With HSE06-D3(BJ)//r²SCAN+rVV10, we obtain for the reaction SiH2Cl* → SiH2* + Cl* (decomposition of an adsorbed fragment; the group's Cl moves to a surface Ge atom that is three or more bonds from its site, and its Si atom bonds to a surface Ge atom that is two bonds from its site) at the two atoms of one dimer (Ge-SiH2Cl and Ge-Cl) on otherwise clean Si(001)-(2×1) with a Ge top layer (2.36 nm² cell) (remark: r2SCAN+rVV10 missed its lab check on barriers; the reference surface relaxed to a lower form) an activation energy Ea of 0.77 eV and a reverse barrier height Eb,rev of 0.34 eV.
Calculations on an O atom (neighbours Ga at 1.85 Å (which has 4 O), Ga at 1.88 Å (4 O), Ga at 1.97 Å (5 O); 2.89 Å from the defect) at interstitial H (charge -1; as H on metal; nearest metals Ga at 1.7 Å, In at 1.9 Å, Ga at 3.0 Å, Ga at 3.3 Å and In at 3.3 Å) in amorphous In-Ga-O with In:Ga = 1:2 with r2SCAN (remark: such values missed their lab check; a learned potential made the glass; usually not the lowest form at this charge) yield a nuclear quadrupole coupling constant C_Q of ¹⁷O of 5.62 MHz and an EFG asymmetry parameter η of 0.61.
Calculations on the iridium (100) surface with adsorbed OH (1.19 nm² cell) with rev-vdW-DF2 yield an average formation energy per adsorbate at a coverage of 0.8 nm⁻², relative to gas-phase H₂O and H₂ of -0.36 eV, an average formation energy per adsorbate at a coverage of 5.0 nm⁻², relative to gas-phase H₂O and H₂ of -0.52 eV, an average formation energy per adsorbate at a coverage of 6.7 nm⁻², relative to gas-phase H₂O and H₂ of -0.54 eV, an average formation energy per adsorbate at a coverage of 11.8 nm⁻², relative to gas-phase H₂O and H₂ of -0.26 eV, an average formation energy per adsorbate at a coverage of 13.4 nm⁻², relative to gas-phase H₂O and H₂ of -0.18 eV and an average formation energy per adsorbate at a coverage of 14.3 nm⁻², relative to gas-phase H₂O and H₂ of -0.06 eV.
Calculations on a S interstitial defect in titanium disilicide in Cmcm (another low site, S next to 3 Si and 2 Ti, 1.36 Å from the nearest ideal Si site) with RPBE on rescaled r²SCAN geometries (remark: not checked against measurements) yield an energy relative to the most stable r2SCAN site (S with 3 Si and 2 Ti neighbors) excluding zero-point energy of -0.02 eV.
With RPBE//r²SCAN+rVV10, we obtain for the etch step (*Ge)2(*GeI)GeI + H2O(g) → (*Ge)2(*GeI)Ge(OH) + HI(g) (H2O replacing I) on iodine-passivated Ge(100)-2×1 surface with one iodine atom on each dimer atom (1.28 nm² cell) (remark: not checked against measurements) an E_ads = E(surface + reactant) − E(surface) − E(reactant) of 0.34 eV, an energy of reaction for infinitely separated reactants and products of 0.33 eV, an energy change on forming the adsorbed products from the separated reactants of 0.37 eV and a desorption energy E_des of the volatile product of -0.04 eV.
With harmonic transition-state theory on rev-vdW-DF2, we obtain for F* + NH₃* → HF* + NH₂* on Si-terminated Mo₅Si₃(110) (remark: this method missed its lab check on barriers) a log10 of the reverse rate coefficient in s⁻¹ per surface site at 300 °C, for unit coverages of the reacting species of 7.2.
With DD-PBE0 on HSE06 geometries, we obtain for a Hg substitutional on Al in aluminum nitride (charge +1, spin 1, about Cs symmetry, nucleus: Al with 4 N at 1.87 to 1.89 Å, 1.89 Å from the atom with the most spin, mean of 2 alike) (remark: the isotropic part lacks core polarization) an isotropic component of the aluminum-27 hyperfine interaction of -12.1 MHz and an axial part b of the aluminum-27 hyperfine interaction (A∥ = A_iso + 2b) of 0.42 MHz.
With LAK on r²SCAN geometries, we obtain for an O atom (bonded to 2 Ga and 1 Zn at 1.83 to 1.95 Å) in amorphous indium gallium zinc oxide with an atomic ratio of In:Ga:Zn = 2:1:2 (defect-free, quenched sample 5) (remark: such values missed their lab check; a learned potential made the glass) a nuclear quadrupole coupling constant C_Q of ¹⁷O of 2.93 MHz.